crystal, space group, theory, result
ordered AlSb₀.₅As₀.₅, I-42d, HSE06+D3, cell volume per atom 25 Å³ per atom
AcAl2, P6/mmm, r²SCAN, calculated band gap 0.0 eV
GeO₄Ra₂, Pbam, r²SCAN, compression modulus 66 GPa
As₄Ga₃Li₃O₁₂, P2₁2₁2, r²SCAN, calculated band gap 4.2 eV
BaCa₄InPt₂, C2/m, r²SCAN, density 5.61 g/cm^3; E_hull (compound itself excluded from the hull) 26 meV/atom; energy of cohesion 3.76 eV per atom; density of states at the Fermi energy 0.42 per eV per atom
Ta26W3Bi, P4/mmm, r2SCAN+rVV10, cell volume per atom 18 Å³ per atom
Rh₃Zn₄, R-3, r²SCAN, compression modulus 181 GPa
CaO₅Si₂, P2₁/c, HSE, calculated direct band gap 6.84 eV